A neutral Na interstitial in Na2FeGeS4 (I-4) (32-atom cell) was studied in r²SCAN, where its net magnetic moment of the simulation cell (spin only) equals 15 Bohr magnetons and its max. atomic spin moment ms equals 3.362 Bohr magnetons.

Yttrium replacing calcium in CaB₂H₈ (#84) (1-in-4 replacement) was studied in r²SCAN, where its net magnetic moment of the simulation cell (spin only) equals 1 Bohr magnetons and its max. atomic spin moment ms equals 0.282 Bohr magnetons.

Within HSE, calcium replacing sodium in OsLaNaH₆ (#216) (1-in-8 replacement) (remark: doubtful) is found to have a net magnetic moment of the simulation cell (spin only) of 0.250 Bohr magnetons and a max. atomic spin moment ms of 0.016 Bohr magnetons.

A neutral hydrogen interstitial in ordered Ba₀.₅Sr₀.₅SeO₃ (#148) (supercell of 30 atoms) was studied in GGA-PBEsol, where its net magnetic moment of the simulation cell (spin only) equals 1 Bohr magnetons.

Within r2SCAN+rVV10, vanadium replacing platinum in PtZrS₃Te (#156) (1-in-4 replacement) is found to have a net magnetic moment of the simulation cell (spin only) of 0.965 Bohr magnetons and a max. atomic spin moment ms of 1.341 Bohr magnetons.

W substituting for Sn (site 2 of 2) in Sn2GeSiO8 (Imm2) (1 in 8) was studied in HLE17, where its net magnetic moment of the simulation cell (spin only) equals 1.927 Bohr magnetons and its max. atomic spin moment ms equals 1.615 Bohr magnetons.

Titanium replacing copper in stannite-type copper zinc germanium selenide (1-in-8 replacement) was studied in GGA-PBEsol (remark: doubtful), where its net magnetic moment of the simulation cell (spin only) equals 0.409 Bohr magnetons and its max. atomic spin moment ms equals 0.218 Bohr magnetons.

Within SCAN+rVV10, a neutral missing oxygen atom (next to 5 Mg and 1 V) in VMg₆CaO₈ (#123) (supercell of 32 atoms) is found to have a net magnetic moment of the simulation cell (spin only) of 6 Bohr magnetons and a max. atomic spin moment ms of 2.580 Bohr magnetons.

Within r²SCAN, germanium replacing sulfur (site 2 of 2) in Sc₂S₃ (scandium(III) sulfide) (#70) (1-in-24 replacement) is found to have a net magnetic moment of the simulation cell (spin only) of 2 Bohr magnetons and a max. atomic spin moment ms of 0.712 Bohr magnetons.

Within vdW-DF-C09, germanium replacing gallium (site 4 of 7) in ordered Ga₀.₈₇₅Al₀.₁₂₅Se₀.₆₂₅S₀.₃₇₅ (#156) (1-in-21 replacement) (remark: doubtful) is found to have a net magnetic moment of the simulation cell (spin only) of 0.248 Bohr magnetons and a max. atomic spin moment ms of 0.056 Bohr magnetons.

Te substituting for Bi in rhombohedral BiFeO3 (R3c) (1 in 6) was studied in r2SCAN+rVV10 (remark: doubtful), where its net magnetic moment of the simulation cell (spin only) equals 0.440 Bohr magnetons and its max. atomic spin moment ms equals 3.870 Bohr magnetons.

Within r²SCAN, niobium replacing vanadium in D022 Pd₃V (#139) (1-in-8 replacement) (remark: doubtful) is found to have a net magnetic moment of the simulation cell (spin only) of 9.367 Bohr magnetons.